First-principles data

* B2 RhZn, Zn 2p level, reference: zinc, in space group 194: r2SCAN Fermi-level-referenced binding energy (BE) 1020.45 eV, core-level ΔEb -1.35 eV, initial-state component of the XPS chemical shift -1.42 eV, final-state screening contribution to the chemical shift 0.07 eV
* barium indium aluminum selenide Ba₂InAlSe₅ (#36), temperature: 300 K: r2SCAN+rVV10 median mean free path of heat-carrying phonons 8.9 nm, median heat-carrier speed 1.6 km s⁻¹, κ-weighted median phonon relaxation time 5.3 ps